Computed values

formula	space group	case	method	remark	highest optical phonon frequency at Γ [cm^-1]
GaSiO3	P-31m	-	DFT-PBEsol	without LO-TO splitting	797
LaPdMnGe2	I-4m2, no. 119	under 10 GPa	MACE-MPA-0 (machine-learned potential)	without LO-TO splitting	235
HfRuNiZn	Pmmm, no. 47	-	DFT-PBEsol	without LO-TO splitting	245
CdSnO3 (cadmium metastannate)	P21/m, no. 11	uniaxial strain ε = -0.75% along [010]	DFT-r2SCAN	without LO-TO splitting	681
Ti3Mo3Ge2Si	P-62m, no. 189	uniaxial strain ε = +1% along [0001]	DFT-PBEsol	without LO-TO splitting	455
NaBeAs	P-6m2	-	DFT-PBEsol	without LO-TO splitting	590
K2SrMgBi2	P-4m2, no. 115	-	DFT (LDA)	without LO-TO splitting	190
Mo5Pt	Cmmm, no. 65	constrained to the V5Pt lattice	DFT-PBEsol	without LO-TO splitting	321